HSE06 gives the indium vacancy (V_In) close to the interface of arsenic-terminated In₀.₅Ga₀.₅As(001) with Al₂O₃ (2.3 Å from interface 2 on the In₀.₅Ga₀.₅As side, lower As-terminated In₀.₅Ga₀.₅As (001) abutting Al₂O₃, 4×As coordination) (remark: one site in one model; one charge is only metastable; the defect moves or rebonds away from this site; this method missed its lab check) a thermodynamic charge transition level ε(+1/0) referenced to the In₀.₅Ga₀.₅As valence band maximum of 0.86 eV, a CTL (+1/0) depth below the In₀.₅Ga₀.₅As CBM of -0.34 eV, a defect level (+1/0) above EV of a-Al₂O₃ of 4.44 eV, a thermodynamic transition level (+1/0), energy below the conduction band minimum of amorphous Al₂O₃ of 0.99 eV, a thermodynamic charge transition level ε(0/-1) referenced to the In₀.₅Ga₀.₅As valence band maximum of 0.86 eV and a CTL (0/-1) depth below the In₀.₅Ga₀.₅As CBM of -0.34 eV.
TASK predicts that Ga vacancy near the interface of coherently strained In₀.₅Ga₀.₅As on InP(001) (8.1-Å depth into In₀.₅Ga₀.₅As relative to interface 1, bonded to 4 As atoms) (remark: one site in one model; one charge is only metastable; the defect moves or rebonds away from this site; not converged with the cell's size; the same calculation in HSE06 missed its lab check) has a thermodynamic charge transition level ε(+3/+1) referenced to the In₀.₅Ga₀.₅As valence band maximum of -0.37 eV, a thermodynamic charge transition level ε(+2/+1) referenced to the In₀.₅Ga₀.₅As valence band maximum of -0.67 eV and a thermodynamic charge transition level ε(+1/0) referenced to the In₀.₅Ga₀.₅As valence band maximum of 0.83 eV.